Computed values

Ti<sub>3</sub>Ni<sub>4</sub>Bi<sub>4</sub> [I-42m]
functional: r²SCAN
electron effective mass in the ab plane: 1.7 m₀
electron effective mass along the c axis: 0.63 m₀

CuScSe<sub>2</sub> [C2/m]
functional: r²SCAN
effective mass of conduction electrons along a direction inclined 16° to the reciprocal lattice vector a*: 0.31 m₀
electron effective mass along [010]: 0.50 m₀
electron effective mass in a direction tilted 16 degrees from the c axis: 1.7 m₀

Cs6BrF5 [C2/m]
functional: r2SCAN+rVV10
electron effective mass along an axis tilted 11 degrees from [10−1]: 0.41 m₀
electron effective mass along [010]: 0.42 m₀
electron effective mass along an axis tilted 10 degrees from [101]: 0.43 m₀

Ba<sub>2</sub>Sr<sub>2</sub>La<sub>2</sub>Cu<sub>6</sub>O<sub>13</sub> [Fmm2]
functional: r²SCAN
electron m* (∥ a): 0.60 m₀
electron effective mass along [010]: 0.77 m₀
electron effective mass along the c axis: 21 m₀

Cs<sub>2</sub>LiCuH<sub>4</sub> [Fddd]
functional: r²SCAN
electron m* (∥ a): 0.40 m₀
electron effective mass along [010]: 0.44 m₀
electron effective mass along the c axis: 0.50 m₀

Sc<sub>2</sub>V<sub>3</sub>O<sub>8</sub> [P-1]
functional: r2SCAN+U
electron effective mass in a direction tilted 4 degrees from the c axis: 10 m₀
electron effective mass along a direction 43° from [100]: 28 m₀
effective mass of conduction electrons along a direction inclined 38° to the reciprocal lattice vector a*: 46 m₀

C<sub>2</sub>H<sub>4</sub>O<sub>2</sub>N<sub>2</sub> [P2<sub>1</sub>/c]
functional: r2SCAN+rVV10
electron effective mass along the c axis: 1.1 m₀
electron effective mass along [010]: 1.1 m₀
effective electron mass along a*: 1.8 m₀

TaMo<sub>2</sub>O<sub>6</sub> [P4<sub>2</sub>nm]
functional: r2SCAN+U
electron effective mass in the ab plane: 5.1 m₀
electron effective mass along the c axis: 9.0 m₀

RbTcO<sub>2</sub>F<sub>4</sub> [P-42<sub>1</sub>m]
functional: r2SCAN+rVV10
electron effective mass in the ab plane: 27 m₀

Sr4RhNbO8 [Cmmm]
functional: r²SCAN
electron m* (∥ a): 0.28 m₀
electron effective mass along the c axis: 0.28 m₀

MnAmSbO<sub>6</sub> [P-31c]
functional: r2SCAN+U
electron effective mass in the ab plane: 3.1 m₀
electron effective mass along the c axis: 2.9 m₀

Sr<sub>5</sub>Si<sub>2</sub>P<sub>6</sub> [Pbam]
functional: r2SCAN+rVV10
electron effective mass along the c axis: 0.15 m₀
electron effective mass along [010]: 0.60 m₀
electron m* (∥ a): 0.83 m₀

Cs<sub>2</sub>Bi<sub>2</sub>Al<sub>2</sub>O<sub>7</sub> [P-3m1]
functional: r²SCAN
electron effective mass in the ab plane: 0.62 m₀
electron effective mass along the c axis: 1.6 m₀

RbBO<sub>2</sub> [R-3c]
functional: r²SCAN
electron effective mass in the ab plane: 0.64 m₀
electron effective mass along the c axis: 0.41 m₀

BiCm<sub>3</sub>O<sub>3</sub> [C2/m]
functional: r²SCAN
electron effective mass along [010]: 0.21 m₀
electron m* at 6° relative to the a–b plane normal: 0.30 m₀
electron effective mass along a direction 6° from [100]: 0.51 m₀

CsNp<sub>3</sub>O<sub>9</sub> [P6/mmm]
functional: r²SCAN
electron effective mass in the ab plane: 3.6 m₀
electron effective mass along the c axis: 2.0 m₀

TlTbP<sub>2</sub>Se<sub>6</sub> [P2<sub>1</sub>]
functional: r2SCAN+rVV10
electron effective mass along a direction 19° from [100]: 0.98 m₀
electron effective mass along [010]: 1.5 m₀
electron m* at 19° relative to the a–b plane normal: 2.2 m₀

CsThReN<sub>4</sub> [P2<sub>1</sub>/m]
functional: r²SCAN
electron effective mass along an axis tilted 14 degrees from [10−1]: 1.0 m₀
electron effective mass along [010]: 1.1 m₀
electron effective mass along an axis tilted 3 degrees from [101]: 3.6 m₀

K3LiRhO4 [C2/c]
functional: r²SCAN
electron effective mass along [010]: 23 m₀

Mg3CrH8 [P212121]
functional: r²SCAN
electron effective mass along the c axis: 2.3 m₀
electron effective mass along [010]: 4.1 m₀
electron m* (∥ a): 4.4 m₀

Li<sub>2</sub>CuBr<sub>4</sub> [C2/m]
functional: r²SCAN
electron effective mass along an axis tilted 8 degrees from [101]: 7.2 m₀
electron effective mass along [010]: 9.5 m₀

Sr4NpN5 [I4]
functional: r²SCAN
electron effective mass in the ab plane: 20 m₀
electron effective mass along the c axis: 47 m₀

Cs2NpI5Br [I4mm]
functional: r2SCAN+rVV10
electron effective mass in the ab plane: 10 m₀
electron effective mass along the c axis: 5.5 m₀

K<sub>3</sub>Er<sub>2</sub>YSe<sub>6</sub> [C2/m]
functional: r2SCAN+rVV10
electron m* (∥ a): 0.46 m₀
electron effective mass along [010]: 0.46 m₀
effective electron mass along c*: 0.72 m₀